{"compound": "Zr4SiN5", "space_group": "R-3m", "method": "WC", "remark": "doubtful: it includes the strain energy of another functional's geometry", "formation energy [eV atom⁻¹]": -1.48}
{"compound": "CrTi3P4", "space_group": "P2/m", "method": "PET-OMat-S (machine-learned potential)", "remark": "not the ground state", "formation energy [eV atom⁻¹]": -0.97}
{"compound": "Be2Cd2Se3Te", "space_group": "C2", "method": "r2SCAN", "formation energy [eV atom⁻¹]": -0.72}
{"compound": "Li3Ge", "space_group": "Fm-3m", "method": "PBEsol", "formation energy [eV atom⁻¹]": -0.34}
{"compound": "Hf2GaSi2", "space_group": "Immm", "method": "PBEsol", "formation energy [eV atom⁻¹]": -0.66}
{"compound": "CaCu2GeS4", "space_group": "I-42m", "method": "PBEsol", "formation energy [eV atom⁻¹]": -0.77}
{"compound": "infinite-layer YNiO2", "space_group": "P4/mmm", "method": "RPA@r2SCAN", "remark": "doubtful: it includes the strain energy of another functional's geometry", "formation energy [eV atom⁻¹]": -2.33}
{"compound": "TaSn2S3Se3", "space_group": "P3m1", "method": "r2SCAN+D3(BJ)", "formation energy [eV atom⁻¹]": -0.65}
{"compound": "Ti2SSeTe2", "space_group": "R3m", "method": "r2SCAN+rVV10", "formation energy [eV atom⁻¹]": -1.04}
{"compound": "MoW3S3Se5", "space_group": "P3m1", "method": "rev-vdW-DF2", "formation energy [eV atom⁻¹]": -0.71}
{"compound": "TiMoSe2Te2", "space_group": "C2/m", "method": "rev-vdW-DF2", "formation energy [eV atom⁻¹]": -0.58}
{"compound": "VWO4", "space_group": "Pmn21", "method": "PBEsol", "formation energy [eV atom⁻¹]": -2.10}
{"compound": "LaY2ScP4", "space_group": "Imma", "method": "r2SCAN", "formation energy [eV atom⁻¹]": -1.75}
{"compound": "MnCoS2", "space_group": "P-4m2", "method": "RPA@r2SCAN", "remark": "doubtful: a missing or small moment may come from starting with too little spin, or none", "formation energy [eV atom⁻¹]": -0.53}
{"compound": "Nb2CoZn", "space_group": "P4/mmm", "method": "vdW-DF", "remark": "doubtful: it includes the strain energy of another functional's geometry", "formation energy [eV atom⁻¹]": -0.04}
{"compound": "La2TaNbO8", "space_group": "P2", "method": "AM05", "remark": "doubtful: it includes the strain energy of another functional's geometry", "formation energy [eV atom⁻¹]": -3.24}
{"compound": "Zr3PtNiAgAl3", "space_group": "P-62c", "method": "r2SCAN-L", "remark": "doubtful: it includes the strain energy of another functional's geometry", "formation energy [eV atom⁻¹]": -0.64}
{"compound": "Cd6SSeTe4", "space_group": "P-3m1", "method": "vdW-DF2", "formation energy [eV atom⁻¹]": -0.34}
{"compound": "AlIn4Sb3As2", "space_group": "R3m", "method": "r2SCAN", "formation energy [eV atom⁻¹]": -0.29}
{"compound": "HfZr4C4O", "space_group": "I4/mmm", "method": "SevenNet-l3i5 (machine-learned potential)", "formation energy [eV atom⁻¹]": -1.22}
{"compound": "TaReTe4", "space_group": "Pmmn", "method": "r2SCAN+rVV10", "formation energy [eV atom⁻¹]": -0.25}
{"compound": "Ta3Ir3Cu4", "space_group": "P3m1", "method": "r2SCAN-L", "remark": "doubtful: it includes the strain energy of another functional's geometry", "formation energy [eV atom⁻¹]": 0.14}
{"compound": "Fe4Ni", "space_group": "I4/m", "method": "r2SCAN", "remark": "doubtful: it includes the strain energy of another functional's geometry", "formation energy [eV atom⁻¹]": -0.03}
{"compound": "RbHg4Bi3", "space_group": "P4/mmm", "method": "HSE06", "remark": "doubtful: it includes the strain energy of another functional's geometry", "formation energy [eV atom⁻¹]": -0.09}